DFT results

DD-PBE0 on HSE06 geometries predicts that O-site N in monoclinic zirconium oxide (charge +2, spin 1/2, on the O site with 3 Zr at a mean 2.09 Å, about C1 symmetry, nucleus: Zr with 6 O at 2.06 to 2.27 Å and 1 N at 2.26 Å, 2.26 Å from the atom with the most spin) (remark: the isotropic part lacks core polarization) has a ⁹¹Zr anisotropic hyperfine coupling constant b (A∥ = a + 2b) of 0.66 MHz.